| formula | symmetry | case | theory | remark | E_surf [J m⁻²] |
|---|---|---|---|---|---|
| WGeAs(0 1 0) slab | C2/m | 4.9 Å slab | r²SCAN+SOC | doubtful: it includes the strain energy of another functional's geometry | 1.7 |
| In4PAs2Sb(1 0 0) slab | I-42m | 12.3 Å slab | LDA | doubtful: it includes the strain energy of another functional's geometry | 1.0 |